DFT results

* amorphous 93.6ZrO2·6.4Y2O3: r2SCAN meta-GGA (remark: a learned potential made the glass) static dielectric constant 24.0
* non-crystalline Hf<sub>0.51</sub>Ti<sub>0.32</sub>Sr<sub>0.17</sub>O<sub>1.83</sub>: r2SCAN meta-GGA (remark: a learned potential made the glass) static dielectric constant 19.9
* amorphous Ga91Zn9 oxide: r2SCAN meta-GGA (remark: a learned potential made the glass) static dielectric constant 11.5
* non-crystalline B<sub>0.47</sub>Al<sub>0.33</sub>Si<sub>0.2</sub>O<sub>1.6</sub>: r2SCAN meta-GGA (remark: a learned potential made the glass) static dielectric constant 4.65
* non-crystalline Ge<sub>0.17</sub>Sb<sub>0.11</sub>Se<sub>0.72</sub>: r2SCAN meta-GGA (remark: a learned potential made the glass) static dielectric constant 10.7
* glassy ZnO-GeO₂-SnO₂ (29 mol% GeO₂ and 25 mol% SnO₂, balance ZnO): r2SCAN meta-GGA (remark: a learned potential made the glass) static dielectric constant 12.8
* non-crystalline Al<sub>0.46</sub>La<sub>0.36</sub>Hf<sub>0.18</sub>O<sub>1.59</sub>: r2SCAN meta-GGA (remark: a learned potential made the glass) static dielectric constant 15.6
* non-crystalline Al<sub>0.62</sub>Y<sub>0.25</sub>Sr<sub>0.13</sub>O<sub>1.435</sub>: r2SCAN meta-GGA (remark: a learned potential made the glass) static dielectric constant 11.2
* amorphous Si80Y20 oxide: r2SCAN meta-GGA (remark: a learned potential made the glass) static dielectric constant 6.64
* non-crystalline Ta<sub>0.72</sub>La<sub>0.16</sub>Al<sub>0.12</sub>O<sub>2.22</sub>: r2SCAN meta-GGA (remark: a learned potential made the glass) static dielectric constant 18.9
* non-crystalline Al<sub>0.39</sub>Ti<sub>0.36</sub>Nb<sub>0.25</sub>O<sub>1.93</sub>: r2SCAN meta-GGA (remark: a learned potential made the glass) static dielectric constant 18.5
* non-crystalline Si<sub>0.5</sub>Ba<sub>0.25</sub>P<sub>0.25</sub>O<sub>1.875</sub>: r2SCAN meta-GGA (remark: a learned potential made the glass) static dielectric constant 7.01
* non-crystalline Zr<sub>0.41</sub>Hf<sub>0.37</sub>Ge<sub>0.22</sub>O<sub>2</sub>: r2SCAN meta-GGA (remark: a learned potential made the glass) static dielectric constant 18.1
* non-crystalline SiMgBO<sub>x</sub>N<sub>y</sub> (Si:Mg:B = 72:23:5, O:N = 57:43): r2SCAN meta-GGA (remark: a learned potential made the glass) static dielectric constant 6.90
* non-crystalline Ta<sub>0.52</sub>Ba<sub>0.19</sub>Ti<sub>0.17</sub>Ge<sub>0.12</sub>O<sub>2.07</sub>: r2SCAN meta-GGA (remark: a learned potential made the glass) static dielectric constant 16.9
* non-crystalline Hf<sub>0.36</sub>Al<sub>0.29</sub>Zr<sub>0.23</sub>Si<sub>0.12</sub>O<sub>1.855</sub>: r2SCAN meta-GGA (remark: a learned potential made the glass) static dielectric constant 14.7